Calculated properties

ordered CoGe0.25Si0.75 in P2_1 by PET-OMat-S (machine-learned potential) (remark: without LO-TO splitting) → highest zone-center phonon frequency 419 cm-1
ordered AsSbSe0.5S1.5Te, 2D form by DFT-PBEsol (remark: doubtful) → ionization energy 5.9 eV
NaNbSe2 in P6_3/mmc by DFT-PBEsol → shear modulus (Hill average) 42.11 GPa, Young's modulus (Hill average) 104.5 GPa, elastic constant C11 135.4 GPa, elastic constant C12 40.40 GPa, elastic constant C13 35.36 GPa
ordered YScAl0.5In0.5P3 in P2/m by MACE-MPA-0 (machine-learned potential) → formation energy -1.0 eV/atom
KAg2AsO4 in I-42m by DFT (r2SCAN) → calculated smallest direct gap 1.445 eV
SnS (tin monosulfide), 2D form, +1.6% uniaxial strain along the shortest lattice vector by DFT (LDA) (remark: doubtful: the k-points may have missed a band edge, or a crossing of bands) → electron affinity 3.5 eV
CaTaO3 in I4/mcm, on the lattice of CaRuO3 by DFT-PBE → mean distance to the nearest neighbour 2.076 Å, mean distance from the Ta site to its 6 nearest neighbours 1.990 Å
ordered Mg0.5Cd0.5Te0.75Se0.25 in C2, (001)-plane biaxial strain: -0.5% by DFT-PBEsol → hole mass (harmonic mean over directions) 0.279 m_e, energy relative to the unstrained cell 0.292 meV/atom, mean in-plane stress, positive in tension -0.249 GPa